According to LAK with a full core hole on r2SCAN geometries, an O atom (of a hydroxyl; neighbours Ga at 1.88 Å (which has 4 O), Zn at 2.06 Å (5 O); H at 0.992 Å; 0.99 Å from the defect) at interstitial H (charge +1; as a hydroxyl; nearest metals Zn at 2.3 Å, Ga at 2.4 Å, Zn at 2.8 Å, In at 3.0 Å and Ga at 3.1 Å) in amorphous form of InGaZnO4 (broadening width 1 eV, energies corrected to reproduce the experimental peak in ZnO) (remark: such values missed their lab check; a learned potential made the glass; the structure isn't a minimum in HSE06; includes a lasting rearrangement of the glass) has an onset of the O K-edge absorption (where the cross-section reaches 0.25 Mb) of 533.74 eV, a centroid of the O K-edge absorption (over 528 to 548 eV) of 539.29 eV, a peak energy of the O K-edge absorption (1st of 3 peaks) of 535.2 eV, a peak energy of the O K-edge absorption (2nd of 3 peaks) of 537.4 eV and a peak energy of the O K-edge absorption (3rd of 3 peaks) of 539.3 eV.
At the LAK with a full core hole on r2SCAN geometries level, the mean spectrum of 32 random O atoms in amorphous In-Ga-Zn oxide (In:Ga:Zn = 1:1:2) (defect-free, 1 eV broadening, energy scale calibrated to ZnO's measured peak) (remark: such values missed their lab check; a learned potential made the glass) shows an onset of the O K-edge absorption (where the cross-section reaches 0.25 Mb) of 531.96 eV, a centroid of the O K-edge absorption (over 528 to 548 eV) of 538.51 eV and a peak energy of the O K-edge absorption (the only peak) of 534.5 eV.
According to r2SCAN with a full core hole, an O atom (neighbours Zn at 1.93 Å (which has 4 O), Zn at 2.06 Å (4 O), Zn at 2.07 Å (4 O), In at 2.18 Å (5 O); 2.58 Å from the defect) at an O vacancy (charge +2; the missing O was bonded to 2 In and 2 Zn; nearest metals In at 2.2 Å, Zn at 2.3 Å, Zn at 2.4 Å, In at 2.5 Å and In at 3.4 Å) in amorphous In-Ga-Zn oxide (In:Ga:Zn = 4:2:3) (1 eV broadening, energy scale calibrated to ZnO's measured peak) (remark: such values missed their lab check; a learned potential made the glass) has an onset of the O K-edge absorption (where the cross-section reaches 0.25 Mb) of 531.63 eV, a centroid of the O K-edge absorption (over 528 to 548 eV) of 538.40 eV, a peak energy of the O K-edge absorption (1st of 2 peaks) of 534.5 eV and a peak energy of the O K-edge absorption (2nd of 2 peaks) of 537.0 eV.
At the r2SCAN with a full core hole level, an O atom (neighbours Zn at 1.89 Å (which has 4 O), In at 2.06 Å (5 O), In at 2.14 Å (5 O), In at 2.52 Å (6 O); 3.4 Å from the defect) at an O vacancy (charge 0; the missing O was bonded to 2 In, 1 Ga and 1 Zn; nearest metals In at 1.5 Å, In at 1.7 Å, Ga at 2.3 Å, Zn at 2.9 Å and Ga at 3.4 Å) in amorphous In-Ga-Zn-O (In:Ga:Zn = 3:1:2) (broadening width 1 eV, energies corrected to reproduce the experimental peak in ZnO) (remark: such values missed their lab check; a learned potential made the glass; includes a lasting rearrangement of the glass) shows an onset of the O K-edge absorption (where the cross-section reaches 0.25 Mb) of 531.48 eV, a centroid of the O K-edge absorption (over 528 to 548 eV) of 538.62 eV, a peak energy of the O K-edge absorption (1st of 4 peaks) of 533.8 eV, a peak energy of the O K-edge absorption (2nd of 4 peaks) of 537.7 eV, a peak energy of the O K-edge absorption (3rd of 4 peaks) of 540.6 eV and a peak energy of the O K-edge absorption (4th of 4 peaks) of 547.2 eV.